Computed values

Q: What does r²SCAN with spin–orbit coupling give for orthorhombic NaCuThTe3 (space group Cmcm)?
A: The spin splitting ΔE_VB is 0.00 meV, the linear spin-splitting coefficient for holes is 0.00 eV Å, the conduction-band spin splitting Δ_c is 0.00 meV and the SOC-induced spin-splitting parameter α (conduction band) is 0.00 eV Å.

Task: estimate the r²SCAN result for the Mössbauer signal from 99Ru nuclei in rhombohedral Sc2Ru3Ga (space group R-3m).
Answer: Ru isomer shift relative to Ru metal 0.00 mm/s, nuclear quadrupole coupling constant of ruthenium -0.57 mm/s, principal component of the electric field gradient at the ruthenium site -7.38 ×10²¹ V/m² and asymmetry parameter η of the Ru EFG tensor 0.71

Q: What does r²SCAN shifted to the HSE06 gap with spin–orbit coupling give for double perovskite Sr2ZnUO6?
A: The refractive index in the long-wavelength limit is 2.00, the optical dielectric constant is 4.00, the optical constant n at 589 nm is 2.05, the birefringence in the long-wavelength limit is 0.013, the birefringence at 589 nm is 0.014 and the V_d is 31.

Task: estimate the r²SCAN+rVV10 result for orthorhombic RbGdMgTe3 (space group Cmcm).
Answer: electron density-of-states effective mass 19 m0, effective density of states at the conduction band edge at 300 K 2e+21 per cm³, energy difference from the first conduction band to the next with the same spin 0.00 eV, m_h 0.68 m0, hole DOS mass m_dh 1.1 m0 and VB effective density of states at 300 K 2.8e+19 per cm³